DFT results

CoPtF6 [P-31c] / PET-OMat-S (machine-learned potential) / elastic stiffness c44 39.53 GPa / Poisson's ratio (Hill) 0.255